First-principles data

rutile TiO2 with 1 Al for Ti and 1 V for Ti in 16 formula units (lowest arrangement found, stress-free, space group Cm) was studied in DD-PBE0 on r2SCAN+rVV10 geometries (remark: not checked against measurements), where its calculated band gap equals 2.78 eV.

Within PBE0-D3(BJ)/SMD//B3LYP-D4, Si-N bond breaking by acid hydrolysis (H₃O⁺ in water, Si3N4 cluster model Si(NH₂)(OH)₂-NH₂) (3 extra explicit H2O, [etchant] = 1 M, associative alternative to the lowest pathway found) (remark: this method missed its lab check; ωB97M-V's Si-N barriers are far below those from measured etch rates) is found to have a ΔG‡(25 °C, largest rise from reactants or any earlier minimum) of 32.9 kJ mol⁻¹.

HCOOH adsorbed on amorphous Si3N4 with 4.3 NH2 and 4.3 NH per nm² (1.16 nm² cell, gas at 10 Pa) was studied in transition-state theory on optB88-vdW//r2SCAN+rVV10 (remark: not checked against measurements; one patch of a glass that a learned potential made; the slab has a lower form), where its log10 θ_eq of the intact molecule at 250 °C, neglecting reactions equals -3.8.

The reaction O(surface) + 1/2 S2(g) → S(surface) + 1/2 O2(g) on initially bare bixbyite In2O3(111), after replacing 0.6 O per nm² by S (lateral cell area of 1.78 nm²) was studied in rev-vdW-DF2//r2SCAN+rVV10 (remark: not checked against measurements), where its ΔE_r averaged over coverage from 0 to this value equals 0.41 eV.

An ordered monolayer of the sulfonic acid C18H38O3S (R-SO3H → RSO3* + ½ H2, R = octadecyl) on bare Cu(111) (3.64 molecules per nm², 1 per cell) was studied in rev-vdW-DF2 (remark: this kind of calculation missed its lab check; such changes were mostly too negative), where its work function shift relative to the uncoated surface equals 0.02 eV.

Within r2SCAN+rVV10, the reaction Si-C + H2 → Si-H + H-C of one molecule with one Si-C bond in amorphous SiBCN with 8% H (modelled as Si28B24N54C8H10) (at one 1.96 Å bond picked as typical, with the attacked Si bonded to 3 N and 1 C, and the leaving C to 1 B and 3 Si at angles of 80°, 108° and 134° to the bond) (remark: barely checked against measurements; the glass is a bond-switching model; other bonds change too; this glass's gap and easiest reactions may be those of defects; probably about 0.2 eV too low, to judge by coupled cluster on molecules) is found to have a saddle-point energy (isolated molecule + pristine glass taken as zero) of 2.76 eV and a barrier height from the molecule's lowest-energy configuration adjacent to the bond of 0.19 eV.

gaseous CF3CH2OCF2CHF2⁺ (doublet, cation of: 1,1,2,2-tetrafluoroethyl 2,2,2-trifluoroethyl ether) was studied in ωB97X-D3(BJ), where its Hirshfeld spin on O equals 0.13 and its Hirshfeld spin density on the CH group equals 0.34.

the formation of Ti(N(CH₃)₂)2Cl* and AlClI₂* from Ti(N(CH₃)₂)2Cl₂* and AlI₂* on the Al termination of γ-TiAl(110) was studied in harmonic transition-state theory on rev-vdW-DF2 (remark: this method missed its lab check on barriers; a lower minimum lies just before the saddle), where its log10 of the forward reaction rate per site in s⁻¹ at unit coverages and 200 °C equals 8.8, its log10 of the forward reaction rate per site in s⁻¹ at unit coverages and 300 °C equals 9.6 and its log10 of the forward reaction rate per site in s⁻¹ at unit coverages and 400 °C equals 10.1.

Within DFT-r2SCAN, a Ga atom (neighbours O at 1.80, 1.82 and 1.85 Å; nearest metal In at 2.99 Å; 2.03 Å from the defect) at an O vacancy (charge +1; the missing O was bonded to 3 In and 1 Ga; nearest metals In at 1.7 Å, Ga at 2.0 Å, In at 2.5 Å, In at 2.5 Å and Zn at 3.3 Å) in amorphous InGaZnO4 of low density (5.53 g/cm³) (remark: a learned potential made the glass; this form is never the stable one in HSE06) is found to have a s-channel spin population in the atom's projector augmented-wave sphere of 0.036 electrons, a p-projected spin density integrated over the atomic PAW sphere of 0.059 electrons and a local d spin magnetization in the PAW sphere of 0.015 electrons.

The reaction [C2H3O2]* + Ru(tmm)(CO)3 → [C2H3O2]Ru(tmm)(CO)2* + CO (Ru(tmm)(CO)3 = tricarbonyl(trimethylenemethane)ruthenium) at a full inhibitor layer of acetic acid (bound by AcOH + OH* → C2H3O2* + H2O; 3.4 per nm²), less one molecule per cell, on amorphous WO₃ with an OH density of 4.1 nm⁻², as a model of native W oxide (lateral cell area: 1.46 nm²) was studied in HSE06-D3(BJ)//r2SCAN+rVV10 (remark: not checked against measurements; an unconfirmed saddle; one patch of a glass that a learned potential made), where its E_TS relative to the separated reactants equals 1.29 eV and its activation barrier from the adsorbed state equals 2.19 eV.

Within a mean-field microkinetic model on r2SCAN+rVV10//rev-vdW-DF2 (worse than guessing on published processes), thermal ALD of Ru on Ru(0001) from RuO4, then NH3, then H2 (doses: 10 Pa for 2 s then 100 Pa for 10 s then 100 Pa for 10 s, with 5 s purges) (remark: this model missed its lab check; self-limited growth) is found to have a net per-cycle Ru growth at 100 °C of 0.64 atoms/nm², a net per-cycle Ru growth at 200 °C of 1.5 atoms/nm², a net per-cycle Ru growth at 300 °C of 2.6 atoms/nm² and a net per-cycle Ru growth at 400 °C of 3.2 atoms/nm².

Within optB88-vdW//rev-vdW-DF2, MoF₆ adsorbed on the (110) facet of Mo₅Si₃ with Si as the terminating layer (remark: the same calculation in rev-vdW-DF2 missed its lab check) is found to have a binding energy to the surface (negative if bound) of -1.74 eV and an energy of formation from Mo(s), HF(g) and H₂(g) of -3.62 eV.

Within optB88-vdW//rev-vdW-DF2, the formation of Al(Cp)* and N(CH₃)₂* from Al(N(CH₃)₂)(Cp)* over the mixed Al/Co-terminated (110) facet of CoAl (remark: the same calculation in rev-vdW-DF2 missed its lab check) is found to have an activation energy from the adsorbed reactant of 0.96 eV.

TiRhSi [Pnma] (r2SCAN-relaxed structure, b < a < c) was studied in r2SCAN + SOC, where its ballistic conductance per unit area across the (111) plane equals 0.474 ×10¹⁵ S/m².

Within HSE06-D3(BJ)//r2SCAN+rVV10, the reaction SiH4(g) + H* → SiH3* + H2(g) (exchange with a surface group; the molecule's Si atom gives one of its own H atoms to the leaving group, and takes the surface's) at a surface In atom on InN(0001):H (fractional H surface coverage 0.75, slab supercell with 1.30 nm² surface area per side) (remark: not checked against measurements; the saddle covers only part of the step) is found to have an activation energy from the adsorbed state of 0.96 eV, an E_TS relative to separated reactants of 0.36 eV and a reverse activation energy from the adsorbed products of 1.03 eV.

The (Oᵢ + Oᵢ) complex in α-Al₂O₃ (charge +2, spin 1, about C1 symmetry, nucleus: O with 1 O at 1.38 Å and 2 Al at 1.83 to 1.87 Å, 3.19 Å from the atom with the most spin) was studied in DFT-HSE06, where its principal component of A(¹⁷O) with the smallest absolute value equals 3.37 MHz, its intermediate-magnitude principal value of the ¹⁷O hyperfine tensor equals 7.95 MHz, its largest-magnitude principal value of the ¹⁷O hyperfine tensor equals -15.7 MHz and its core-polarization contribution to the ¹⁷O isotropic hyperfine coupling constant equals 3.82 MHz.

Within scalar-relativistic Hartree-Fock, a pair of neutral Ge and Pd atoms in vacuum (lowest state found, referenced to the free atoms) (remark: not checked against measurements) is found to have an interaction energy ΔE_int at 1.3 Å of 39.49 eV, an interaction energy ΔE_int at 1.4 Å of 24.20 eV, an interaction energy ΔE_int at 1.5 Å of 14.66 eV, an interaction energy ΔE_int at 1.6 Å of 8.668 eV, an interaction energy ΔE_int at 1.8 Å of 2.536 eV and an interaction energy ΔE_int at 2 Å of 0.214 eV.

The reaction SiH2Cl2(g) → SiH2Cl* + Cl* (dissociative adsorption) at the two atoms of one dimer (bare Si and bare Si) on Si(001)-(2×1) with H on the surrounding sites and one subsurface C atom right under the reaction site (2.36 nm² slab cell) was studied in transition-state theory on r2SCAN+rVV10 (remark: this method missed its lab check on barriers), where its lg(k/s⁻¹), adsorbed state → TS, at 800 °C equals 11.7 and its lg(k/s⁻¹), adsorbed state → TS, at 1000 °C equals 11.7.

the elementary step SiF₃N(CH₃)₂* + * → SiF₂N(CH₃)₂* + F* on tetragonal WSi₂(112) with Si termination was studied in rev-vdW-DF2 (remark: the saddle has no imaginary mode on a rigid slab), where its transition-state Si–F bond length for the bond being broken equals 1.74 Å, its transition-state net Bader charge of the adsorbate equals -0.80 e and its zero-point vibrational energy correction to the forward reaction barrier equals -0.03 eV.

Within LAK on r2SCAN geometries, an O atom (bonded to 2 In and 2 Zn; 3.03 Å from the defect) at an O vacancy holding one H (charge +1; as H on metal; the missing O was bonded to 1 In, 1 Ga and 2 Zn; nearest metals Zn at 1.9 Å, Zn at 2.0 Å, Ga at 2.9 Å, Ga at 3.0 Å and In at 3.7 Å) in amorphous In-Ga-Zn oxide (In:Ga:Zn = 4:2:3) (remark: such values missed their lab check; a learned potential made the glass; includes a lasting rearrangement of the glass) is found to have an oxygen-17 quadrupolar coupling C_Q of 2.58 MHz.

CCHCHC(a) → CCHCC(a) + H(a) on the W(110) facet was studied in r2SCAN+rVV10//rev-vdW-DF2 (remark: the same calculation in rev-vdW-DF2 missed its lab check), where its activation energy from the adsorbed reactant equals 1.03 eV.

an added hydrogen atom in amorphous Cu₅₀Zr₅₀ (averaged over cells, 50% occupancy of the most stable site in equilibrium with ideal H₂ gas) was studied in PBEsol on rescaled r2SCAN geometries (remark: the same calculation in r2SCAN missed its lab check on diffusion barriers; a learned potential made the glass), where its log10 gas pressure (bar, 25 °C) equals -25.4, its log10 gas pressure (bar, 100 °C) equals -18.9 and its log10 gas pressure (bar, 400 °C) equals -7.3.

Within ωB97M-V/C-PCM//B3LYP-D4, Si–Si bond cleavage in SiH(SiH₃)(OH)-SiH₃ (a cluster model of silicon) via acid hydrolysis with aqueous H₃O⁺ (3 additional explicit H₂O, etchant at 1 mol L⁻¹, associative reaction path) (remark: this method missed its lab check; the change with temperature is unreliable; probably too high, as the hydronium must stay beside the bond) is found to have a decadic logarithm of the Eyring–Polanyi rate per bond in s⁻¹ at 80 °C with etchant at 1 mol dm⁻³ of -14.2 and a decadic logarithm of the Eyring–Polanyi rate per bond in s⁻¹ at 160 °C with etchant at 1 mol dm⁻³ of -11.2.

Within binary-encounter-Bethe (BEB) theory on Hartree-Fock orbitals with an ωB97M-V threshold, gaseous SiBr(OMe)2 (name: bromodimethoxosilicon) (remark: not checked against measurements) is found to have a total cross section for ionization by electron impact at 50 eV of 13.8 Å², a total cross section for ionization by electron impact at 70 eV of 14.7 Å², a total cross section for ionization by electron impact at 100 eV of 14.4 Å², a total cross section for ionization by electron impact at 200 eV of 11.5 Å², a total cross section for ionization by electron impact at 500 eV of 6.80 Å² and a total cross section for ionization by electron impact at 1000 eV of 4.13 Å².